clean Cu2O(111) surface, C atom (in C8H21N2Si; bonded to 2 H, N and C; one of 4 alike) of reacted SiH2(NEt2)2 (split into C8H21N2Si (on Cu and O) and H (on Cu)), coverage 0.81 per nm² by r2SCAN ΔSCF on r2SCAN+rVV10 geometries (remark: not checked against measurements; another termination may be more stable; the surface is metastable, as it has a lower form; includes a rearrangement of the slab; other products may be lower) -> core-level C 1s binding-energy shift (relative to C bonded to 2 H, N and C in gaseous SiH2(NEt2)2) 0.50 eV, initial-state part of the C 1s shift (relative to C bonded to 2 H, N and C in gaseous SiH2(NEt2)2) 1.63 eV, final-state (screening) part of the C 1s shift (relative to C bonded to 2 H, N and C in gaseous SiH2(NEt2)2) -1.13 eV
reaction RuCp2* + H* → Ru(Cp)* + CpH* on Al/Ru-terminated RuAl(110) by optB88-vdW//rev-vdW-DF2 (remark: the same calculation in rev-vdW-DF2 missed its lab check; the path may rise further; a lower path, on which other bonds change too, may exist; only an estimate, as no saddle converged) -> activation barrier from the separately adsorbed reactants 1.15 eV